Simulation summary

GdPd₂Si₂ (space group I4/mmm) (-1.5% [001] uniaxial strain) was studied in PBEsol+U, where its DOS within ~0.2 eV of E_F equals 0.479 states/eV per atom, its spin polarization around the Fermi energy equals -7.43 % and its maximum local spin moment equals 6.907 Bohr magnetons.

Within r2SCAN+D3(BJ), PtTa₂S₄Se₂ (space group C2/m) is found to have a DOS within ~0.2 eV of E_F of 0.138 states/eV per atom.

Mo₂Ir₃Co₃ (space group Pm) (uniaxially strained by +1.5% along [100], zero transverse strain) was studied in GGA-PBEsol, where its DOS within ~0.2 eV of E_F equals 0.823 states/eV per atom, its spin polarization around the Fermi energy equals 7.22 %, its maximum local spin moment equals 0.631 Bohr magnetons, its total energy per atom referenced to zero strain equals 4.521 meV per atom and its σ (uniaxial, tension positive) equals 7.646 GPa.

Co₇Ag (space group P6̄m2) (+2.4% [112̄0] uniaxial strain) was studied in r²SCAN, where its DOS within ~0.2 eV of E_F equals 0.735 states/eV per atom, its spin polarization around the Fermi energy equals -66.05 % and its maximum local spin moment equals 1.858 Bohr magnetons.

Within SCAN, Co₂AgCuAl₆ (space group P3m1) is found to have a DOS within ~0.2 eV of E_F of 0.340 states/eV per atom.

Within GGA-PBEsol, SrAgAl3Ga3 (space group P4mm) (-1.5% biaxial strain in the (100) plane) is found to have a DOS within ~0.2 eV of E_F of 0.248 states/eV per atom, a total energy per atom referenced to zero strain of 3.458 meV per atom and a mean in-plane stress σ_∥ (positive = tensile) of -1.997 GPa.

Within rev-vdW-DF2, Ta₃W₂Mo₃ (space group Pmmm) ((001)-plane biaxial strain: +2%, cell clamped out of plane) is found to have a DOS within ~0.2 eV of E_F of 0.534 states/eV per atom, a total energy per atom referenced to zero strain of 23.45 meV per atom and a mean in-plane stress σ_∥ (positive = tensile) of 11.13 GPa.

Within optB88-vdW, TaRhCu₂Ni₂ (space group Imm2) is found to have a DOS within ~0.2 eV of E_F of 0.662 states/eV per atom.

CoAg₃Sn₄ (space group P3̄m1) was studied in GGA-PBEsol, where its DOS within ~0.2 eV of E_F equals 0.419 states/eV per atom.

Within rSCAN, Sc6RuTe2 (space group P-62m) (-1.5% uniaxial strain along [1-100]) (remark: doubtful: the cells may differ in a second way, such as a distortion that only some of them made, so their differences needn't come from the stated change) is found to have a DOS within ~0.2 eV of E_F of 0.900 states/eV per atom.

Au₃Cu₄Si (space group P4/mmm) (at p = 9 GPa) was studied in GGA-PBEsol, where its DOS within ~0.2 eV of E_F equals 0.295 states/eV per atom.

BaPbScTiO6 (space group F-43m) was studied in HSE, where its DOS within ~0.2 eV of E_F equals 0.282 states/eV per atom, its spin polarization around the Fermi energy equals -100 % and its maximum local spin moment equals 0.195 Bohr magnetons.

Within PBEsol+SOC, NbCuAl (space group Imma) (on the lattice of ZrCuAl) is found to have a DOS within ~0.2 eV of E_F of 0.613 states/eV per atom.

Within r²SCAN, A15 Ta₃Au is found to have a DOS within ~0.2 eV of E_F of 1.365 states/eV per atom, a shear modulus (VRH average) of 79.29 GPa, a modulus of elasticity (Hill average) of 212.0 GPa, an elastic stiffness c11 of 419.5 GPa, an elastic stiffness c12 of 115.0 GPa and an elastic stiffness c44 of 49.61 GPa.

ZrAg₅ (space group P4/mmm) was studied in PBEsol+SOC, where its DOS within ~0.2 eV of E_F equals 0.486 states/eV per atom.

Within LDA, HfMo₈ (space group I4/mmm) is found to have a DOS within ~0.2 eV of E_F of 0.534 states/eV per atom.